We ran CCSD(T)//ωB97X-D3(BJ) on dissociative electron attachment to gas-phase Rh(O)H yielding RhH⁻ + O (remark: not checked against measurements; some of this molecule's thresholds have a large triples correction; spin-contaminated) and found that its thermochemical threshold Eth(0 K) is 2.88 eV.
We ran r2SCAN-D4//ωB97X-D3(BJ) on the gas-phase dissociative ionization e⁻ + Mo(OMe)4 → Mo(OMe)3 + OCH3⁺ (rearranged) + 2 e⁻ (remark: not checked against measurements; a ground state's spin is unsure) and found that its thermochemical threshold Eth(0 K) is 10.55 eV.
When the gas-phase dissociative ionization e⁻ + TaMe → Ta⁺ + CH3 + 2 e⁻ is calculated with B2GP-PLYP-D3(BJ)//ωB97X-D3(BJ) (remark: not checked against measurements; an atom's spin-orbit lowering may be too small), the thermochemical threshold Eth(0 K) is 10.09 eV.
We ran r2SCAN-D4//ωB97X-D3(BJ) on dissociative ionization of gas-phase TiF2(NH2) by electron impact to give TiF(NH2)⁺ + F + 2e⁻ (remark: not checked against measurements) and found that its thermochemical threshold Eth(0 K) is 13.61 eV.
When the gas-phase dissociative electron attachment e⁻ + SiPhF2 → SiF2 + Ph⁻ is calculated with B2GP-PLYP-D3(BJ)//ωB97X-D3(BJ) (remark: not checked against measurements), the thermochemical threshold Eth(0 K) is 1.22 eV.
When the gas-phase dissociative ionization e⁻ + HfCpCl → HfCl⁺ + Cp + 2 e⁻ is calculated with CCSD(T)//ωB97X-D3(BJ) (remark: not checked against measurements; a ground state's spin is unsure), the thermochemical threshold Eth(0 K) is 11.65 eV.
We ran B2GP-PLYP-D3(BJ)//ωB97X-D3(BJ) on the gas-phase dissociative ionization e⁻ + IrCp(C2H4)(CO) → IrCp(CO) + C2H4⁺ + 2 e⁻ (remark: not checked against measurements; a ground state's spin is unsure) and found that its thermochemical threshold Eth(0 K) is 13.16 eV.
When the gas-phase dissociative ionization e⁻ + NHiPr → (CH3)2CNH⁺ + H + 2 e⁻ (parent molecule: isopropylaminyl radical) is calculated with B2GP-PLYP-D3(BJ)//ωB97X-D3(BJ) (remark: not checked against measurements), the thermochemical threshold Eth(0 K) is 9.96 eV.
When the CH2FCH + H⁻ channel of DEA to gaseous CH2FCH2 (parent molecule: 2-fluoroethyl radical) is calculated with PBE0-D3(BJ)//ωB97X-D3(BJ) (remark: not checked against measurements; a ground state's spin is unsure), the thermochemical threshold Eth(0 K) is 3.95 eV.
We ran CCSD(T)//ωB97X-D3(BJ) on the electron-induced breakup of a free Ga(AsH3) molecule into atomic gallium, the AsH3⁺ cation and 2 outgoing electrons (remark: not checked against measurements) and found that its thermochemical threshold Eth(0 K) is 9.79 eV.
When the gas-phase dissociative electron attachment e⁻ + OSiMe3 → Si(O)Me2 + CH3⁻ (parent molecule: trimethylsiloxyl radical) is calculated with ωB97M-V//ωB97X-D3(BJ) (remark: not checked against measurements), the thermochemical threshold Eth(0 K) is 1.06 eV.
When the electron-induced dipolar dissociation of gaseous MoFCl2 into Cl⁻ and MoFCl⁺ is calculated with ωB97M-V//ωB97X-D3(BJ) (remark: not checked against measurements), the thermochemical threshold Eth(0 K) is 9.21 eV.